Simulation summary

r2SCAN+SOC gives a neutral Hf vacancy in HfTiNi2Cu2Ga2 [P-4m2] (32-atom cell) a near-Fermi-level density of states (DOS, window half-width ≈ 0.4 eV) of 0.479 states/eV per atom.
HISS predicts that Si substituting for Ga in La3Ga [P63/mmc] (1 in 6) has a near-Fermi-level density of states (DOS, window half-width ≈ 0.4 eV) of 0.777 states/eV per atom.
DFT-HSE06 gives a neutral Mo-on-Ta antisite (next to 10 Co, 3 Ni and 3 Ta) in Ta2MoCo8Ni [P3m1] (36-atom cell) (remark: doubtful: the cells may be in different spin or electronic states, so their differences needn't come from the stated change) a near-Fermi-level density of states (DOS, window half-width ≈ 0.4 eV) of 0.454 states/eV per atom, a spin polarization ratio near the Fermi energy of -13.36 % and a M$_{tot}$ per cell of 47.49 μB.
HISS+SOC gives TaCoNiSi$_3$ [R3m] a near-Fermi-level density of states (DOS, window half-width ≈ 0.4 eV) of 0.140 states/eV per atom.
DFT-r2SCAN predicts that Nb$_2$Au [I4/mcm] has a near-Fermi-level density of states (DOS, window half-width ≈ 0.4 eV) of 0.953 states/eV per atom.
r2SCAN-L gives T2-Ta$_5$B$_2$Si a near-Fermi-level density of states (DOS, window half-width ≈ 0.4 eV) of 0.326 states/eV per atom.
DFT-r2SCAN gives neutral antisite Y on the Sc sublattice in YScAgCu [P4mm] (32-atom cell) a near-Fermi-level density of states (DOS, window half-width ≈ 0.4 eV) of 0.700 states/eV per atom.
HSE12s gives Nb2Ti3C5 [R-3m] a near-Fermi-level density of states (DOS, window half-width ≈ 0.4 eV) of 0.231 states/eV per atom.
DFT-PBEsol predicts that a Li atom occupying an Ir lattice site in NbIr [P4/mmm] (1 in 16) has a near-Fermi-level density of states (DOS, window half-width ≈ 0.4 eV) of 0.782 states/eV per atom.
DFT-PBEsol gives Te [Pm$\bar{3}$m] a near-Fermi-level density of states (DOS, window half-width ≈ 0.4 eV) of 0.578 states/eV per atom.
DFT-PBEsol predicts that a neutral Ga vacancy defect (next to 4 Sb) in InGa$_3$N$_2$Sb$_2$ [R3m] (32-atom cell) has a near-Fermi-level density of states (DOS, window half-width ≈ 0.4 eV) of 0.217 states/eV per atom.
rMS-RPBEl predicts that a neutral In vacancy defect (8-fold site) in Y$_3$ScIn$_4$ [P4/mmm] (32-atom cell) has a near-Fermi-level density of states (DOS, window half-width ≈ 0.4 eV) of 0.664 states/eV per atom.